Calculated properties

| compound | symmetry | case | method | theoretical band gap [eV] | experiment |
|---|---|---|---|---|---|
| wurtzite BP | P63mc | at 1.5 GPa | HSE06 hybrid DFT | 1.63 | BP (phase not stated) at ambient pressure: band gap = 2.1 eV (approximate value) |